DFT results

Q: What does MACE-MPA-0 (machine-learned potential) give for ScMn3Pt12 (space group P4/mmm, #123)?
A: The shear modulus (Hill average) is 87.58 GPa, the Young's modulus (Hill average) is 232.4 GPa, the elastic constant C11 is 304.4 GPa, the elastic constant C12 is 180.1 GPa, the elastic constant C13 is 182.3 GPa and the elastic constant C33 is 312.1 GPa.

Q: What does SevenNet-0 (machine-learned potential) give for Ta4SnC2Se (space group P-6m2, #187)?
A: The shear modulus (Hill average) is 46.82 GPa, the Young's modulus (Hill average) is 128.5 GPa, the elastic constant C11 is 240.7 GPa, the elastic constant C12 is 127.4 GPa, the elastic constant C13 is 136.2 GPa and the elastic constant C33 is 233.3 GPa.

Task: estimate the PET-OMat-S (machine-learned potential) result for BaMg2AsBi (space group Cm, #8) (ordered Cm structure with 61% unlike-atom pairs).
Answer: shear modulus (Hill average) 22.92 GPa, Young's modulus (Hill average) 56.61 GPa, highest zone-centre vibration of the computed cell 254.5 cm⁻¹, energy relative to the Cm order with 50% unlike pairs -8.013 meV/atom, Poisson's ratio (Hill average) 0.235 and longitudinal speed of sound in a polycrystal 3.645 km/s

Task: estimate the SevenNet-l3i5 (machine-learned potential) result for Nb5Mo4Co (space group P4/mmm, #123).
Answer: shear modulus (Hill average) 35.81 GPa, Young's modulus (Hill average) 101.8 GPa, elastic constant C11 267.0 GPa, elastic constant C12 192.9 GPa, elastic constant C13 189.9 GPa and elastic constant C33 270.4 GPa